Calculated properties

InNiSn [F-43m] was studied in WC, where its density of states within about 0.4 eV of the Fermi energy equals 0.397 states/eV per atom.

a Ni6Cu5Al(001) slab [Immm] (5.3 Å thick) was studied in vdW-DF2, where its density of states within about 0.2 eV of the Fermi energy equals 1.038 states/eV per atom.

Within r2SCAN, the (001) surface plane of naquite (FeSi) (6.6 Å thick) is found to have a WF of 4.36 eV.

a Sc2SbTe(110) slab [P4/mmm] (14.5 Å thick) was studied in r2SCAN, where its surface energy γ equals 0.46 J m-2.

Oxygen replacing fluorine (O_F) (1-fold site) in PdF4 [Fdd2] (3.12% O-doped) was studied in r2SCAN+rVV10, where its total magnetic moment per cell equals 1 Bohr magnetons and its highest spin moment of any atom equals 0.845 Bohr magnetons.

Manganese replacing copper (Mn_Cu) in stannite Cu2CdSnS4 (on 1 of 8 sublattice sites) was studied in r2SCAN+rVV10, where its substitution energy E_sub equals -0.32 eV.

Within optB88-vdW, TaMn3Ni12 [P4/mmm] (remark: doubtful: it includes the strain energy of another functional's geometry) is found to have a formation energy of -0.15 eV/atom.

Iron replacing cobalt (Fe_Co) in CoSnF6 [R-3] (on 1 of 4 sublattice sites) was studied in HSE06 (remark: doubtful: it includes the strain energy of another functional's geometry), where its substitution energy E_sub equals -0.04 eV.

Within PET-OMat-S (machine-learned potential), BaCu2P4 [I4/mmm] is found to have a volume of 19.3 Å^3/atom.

orthorhombic CrB was studied in LDA, where its density of states within about 0.2 eV of the Fermi energy equals 0.666 states/eV per atom and its Fermi-surface average of v_F equals 3.440 10⁵ m/s.

a HoSF(100) slab [P4/nmm] (3.7 Å thick) was studied in PBEsol, where its nearest-neighbor distance averaged over all atoms equals 2.431 Å, its film thickness (nucleus to nucleus) equals 2.936 Å and its separation of the closest pair of atoms equals 2.333 Å.

LaRhGa3 [I4mm] was studied in r2SCAN, where its calculated bandgap energy equals 0.00 eV.

Arsenic replacing germanium (As_Ge) (5-fold site) in La3Pd4Ge4 [C2/m] (on 1 of 12 sublattice sites) was studied in HSE06, where its density of states within about 0.4 eV of the Fermi energy equals 0.494 states/eV per atom.

Within r2SCAN+rVV10, a neutral palladium-site vacancy (V_Pd) (11-fold site) in MnPd5As [P4/mmm] (28 atoms per supercell) is found to have a density of states within about 0.4 eV of the Fermi energy of 0.320 states/eV per atom, a spin polarization ratio near the Fermi energy of 22.28 %, a total magnetic moment per cell of 18.44 Bohr magnetons and a highest spin moment of any atom of 4.344 Bohr magnetons.

Within r2SCAN+SOC, CaZn2Si2 [I4/mmm] is found to have a density of states within about 0.4 eV of the Fermi energy of 0.193 states/eV per atom.

Within rev-vdW-DF2, ordered In0.875Ga0.125Se [R3m] is found to have a calculated bandgap energy of 0.36 eV.

Pd2Si [P4/nmm] was studied in PBEsol (remark: without LO-TO splitting), where its highest phonon wavenumber at q = 0 (without LO–TO splitting) equals 449 cm-1.

double perovskite CaHe2ZrF6 was studied in r2SCAN, where its calculated largest spacing between adjacent energy levels near the Fermi level equals 7.689 eV and its calculated ε(lowest unoccupied) − ε(highest occupied) equals 7.689 eV.

Within optPBE-vdW, the neutral chromium self-interstitial (Cr_i) in TlCrOsO6 [P312] (27-site supercell, all Δμ = 0 relative to the elemental phases) is found to have a ΔE_f of -3.04 eV.

Manganese replacing iron (Mn_Fe) (4-fold site) in UFe2P2 [P4/nmm] (12.5% Mn-doped) was studied in AM05, where its total magnetic moment per cell equals 0.014 Bohr magnetons and its highest spin moment of any atom equals 0.005 Bohr magnetons.

Within LDA, lead replacing tantalum (Pb_Ta) in TiTaV2Ge2 [P4mm] (on 1 of 4 sublattice sites) is found to have a density of states within about 0.4 eV of the Fermi energy of 0.689 states/eV per atom.

Within PBEsol, an YAuIn(10-10) slab [P-62m] (19.8 Å thick) is found to have a density of states within about 0.2 eV of the Fermi energy of 0.583 states/eV per atom.

TaNbCo3Cu [Amm2] was studied in r2SCAN, where its unit-cell edge length a equals 7.788 Å, its b-axis length equals 4.725 Å and its lattice parameter c equals 8.240 Å.

Within SevenNet-0 (machine-learned potential), ScAg2InO4 [P-3m1] is found to have a volume of 14.8 Å^3/atom.

Nb2TiSnS4Se4 [C2/m] was studied in HSE06, where its calculated bandgap energy equals 0.00 eV.

Within r2SCAN, a Fr2MoOCl5(100) slab [I4mm] (10.9 Å thick) is found to have a magnetic moment of 0.11 μB/atom.

Within HSE06, a Rh4Cu(10-11) slab [R-3m] (6.9 Å thick) is found to have a WF of 4.49 eV.

Within PBEsol+SOC, Yb2GdIn3 [P-3m1] (remark: 4f moments left out) is found to have a density of states within about 0.4 eV of the Fermi energy of 0.902 states/eV per atom, a highest spin moment of any atom of 6.747 Bohr magnetons and a max. abs. orbital moment on a single atom of 0.130 Bohr magnetons.

A neutral Sc vacancy in Mg7Sc [I4/mmm] (72-atom cell, Mg-rich) was studied in vdW-DF2 (remark: doubtful: it includes the strain energy of another functional's geometry), where its ΔE_f equals 0.77 eV.

Within rVV10, Hf2SnSSe5 [Cm] (remark: without LO-TO splitting) is found to have a highest phonon wavenumber at q = 0 (without LO–TO splitting) of 284 cm-1.

Within PBEsol, MoPt2Ag [P4/mmm] is found to have a θ_D^el of 328.9 K.

Within r2SCAN, vanadium replacing titanium in Ba3HfTi2O9 [P-3m1] (on 1 of 4 sublattice sites) is found to have a total magnetic moment per cell of 1 Bohr magnetons and a highest spin moment of any atom of 0.861 Bohr magnetons.